Computed values

KNb4O6 (space group No. 123), relaxed using the r2SCAN functional by LAK + Boltzmann transport with a constant mean free path (remark: the same calculation in r2SCAN missed its lab check) -> low-field ordinary Hall constant at 295 K for a field applied along the a direction (positive if hole-like) 1.14 ×10⁻¹⁰ m³/C, low-field ordinary RH (295 K, H ∥ c) 2.42 ×10⁻¹⁰ m³/C, directionally averaged low-field Hall coefficient R0 at T = 295 K 1.56 ×10⁻¹⁰ m³/C
gallium monophosphide, Y at the Ga position, charge state q = 0 by r2SCAN + T-matrix and Boltzmann transport (remark: this method missed its lab check) -> defect concentration at which κ_latt(300 K) is 10% below its defect-free value 6.4e+17 cm^-3, defect concentration at which κ_latt(300 K) is 50% below its defect-free value 2.2e+19 cm^-3
gaseous RuMeF, name: fluoro(methyl)ruthenium by binary-encounter-Bethe (BEB) theory on Hartree-Fock orbitals with an ωB97M-V threshold (remark: not checked against measurements; Hartree-Fock's electronic state may differ from DFT's) -> total electron-impact ionization cross section Q_ion(10 eV) 0.0635 Å², total electron-impact ionization cross section Q_ion(12 eV) 0.285 Å², total electron-impact ionization cross section Q_ion(15 eV) 0.886 Å², total electron-impact ionization cross section Q_ion(20 eV) 2.67 Å², total electron-impact ionization cross section Q_ion(30 eV) 5.34 Å², total electron-impact ionization cross section Q_ion(50 eV) 7.67 Å²
reaction Al(CH3CH(CH2)CH3)2* → Al(CH3CH(CH2)CH3)* + CH3CH(CH2)CH3* on Al-terminated γ-TiAl(110) by harmonic transition-state theory on RPBE//rev-vdW-DF2 (remark: no saddle, as the path falls straight to the products) -> log10 of the rate constant of the forward reaction in s⁻¹ at 200 °C 13.0, log10 of the rate constant of the forward reaction in s⁻¹ at 300 °C 13.0, log10 of the rate constant of the forward reaction in s⁻¹ at 400 °C 12.9, base-10 logarithm of the per-site reverse rate constant in s⁻¹ at 300 °C and unit coverages 9.0
SiCl3OC(CH3)(CHC(CH3)(O))(a) fragmentation to acac(a) + SiCl3(a) on (011)-oriented IrSi with a terminating layer of Si (axes chosen so that b < a < c), acac: acetylacetonate by r2SCAN+rVV10//rev-vdW-DF2 (remark: the same calculation in rev-vdW-DF2 missed its lab check; a lower, chelated state may have been missed) -> barrier height from the adsorbed reactant to the transition state 1.77 eV
4H-carborundum (space group No. 186), Ga at the Si position, 4H polytype, charge 0, spin 1/2, on the hexagonal site of Si, about C1 symmetry, nucleus: Si with 4 C at 1.87 to 1.91 Å, 1.87 Å from the atom with the most spin by r2SCAN on HSE06 geometries -> integrated spin magnetization in the atom's Voronoi volume 0.005 electrons
α-cristobalite SiO2(101) with 4.9 OCH3 per nm², recoil ejection of O(CH3) from the surface, 1.63 nm² cell, 0 K, one simulation of a 7.224 eV kick along the outward normal to the whole O(CH3) unit, which is anchored by 1 O-Si bond and whose O sits 1.83 Å below the top atom by r2SCAN molecular dynamics -> strongest force attracting the O(CH3) species back towards the surface 4.87 eV/Å, outward z-displacement of O(CH3) at the point of maximum force 0.500 Å, polar emission angle of O(CH3) on clearing the surface 58 degrees, in-plane translational energy of O(CH3) on leaving the surface 0.44 eV, rotation-vibration kinetic energy of the O(CH3) fragment as it breaks free of the surface 0.06 eV, kinetic energy Ek of the slab as the O(CH3) comes free of the surface 0.76 eV
amorphous In-Ga-Zn oxide (In:Ga:Zn = 2:2:1), O atom (bonded to 3 In and 1 Ga; to 1 In, 1 Ga and 1 Zn without the defect; 2.49 Å from the defect) at interstitial H (charge -1; as H on metal; nearest metals Ga at 1.8 Å, Zn at 1.9 Å, In at 2.0 Å, Ga at 3.3 Å and Zn at 3.7 Å) by LAK on r2SCAN geometries (remark: such values missed their lab check; a learned potential made the glass; usually not the lowest form at this charge) -> C_Q(¹⁷O) -3.12 MHz